Computed values

Compound & Symmetry & System & Functional & Remark & E$_{vac}$ − E$_{VBM}$ [eV] \\
\hline
cobaltite (CoAsS) & - & (010) face, t$_{film}$ = 16.5 Å & hybrid DFT (HSE06) & - & 5.55 \\
PbSn$_{2}$Te$_{3}$(010) slab & Immm, orthorhombic & t$_{film}$ = 9.5 Å & DFT (r2SCAN) & - & 4.36 \\
BaZnSe$_{2}$(101) slab & P4$_{2}$/m, tetragonal & t$_{film}$ = 12.8 Å & hybrid DFT (HSE06) & - & 5.92 \\
In$_{2}$AlAs$_{2}$Sb(010) slab & Cm, monoclinic & t$_{film}$ = 10.8 Å & DFT (r2SCAN) & - & 5.08 \\
Sc2InN3 & P4/nmm & (100) surface, 6.4 Å film & MS-B86bl & - & 3.34 \\
Rb2TeCl2Br4 & I4/m & (101) surface, 18.3 Å film & DFT (LDA) & - & 6.33 \\
monoclinic Ga2SSeTe & Cc & (010) facet, 13.7 Å slab & DFT (LDA) & - & 5.38 \\
Ca$_{2}$MgSe$_{3}$(100) slab & Immm, orthorhombic & t$_{film}$ = 8.1 Å & DFT (LDA) & - & 4.79 \\
ε-InSe & - & freestanding sheet, 2 layers thick & HSE06@PBE & - & 6.02 \\
ordered WS$_{1.5}$Te$_{0.5}$ & - & Se incorporated on the S sublattice (site 2 of 3) in a sheet, 4.17% Se doping & hybrid DFT (HSE06) & doubtful & 6.24 \\
Hg3Se2Te & Cc & (010) surface, 6.7 Å film & hybrid DFT (HSE06) & - & 5.60 \\
ZrS3 & P21/m & sheet, 1 layer & HSE06+D3 & - & 6.59 \\
TlCl(001) slab & Fm$\bar{3}$m, cubic & t$_{film}$ = 15.8 Å & DFT (r2SCAN) & - & 5.54 \\
BaVRuO$_{6}$(11$\bar{2}$0) slab & P312, trigonal & t$_{film}$ = 7.7 Å & r²SCAN+D3(BJ)-ATM & not the ground state & 5.29 \\
Ag$_{2}$MnCr$_{2}$S$_{6}$(010) slab & C2/m, monoclinic & t$_{film}$ = 10.2 Å & HLE16 & - & 6.55 \\
Hf2SSe3 & Pmn21 & sheet, 1 layer & optB88-vdW & doubtful & 5.92 \\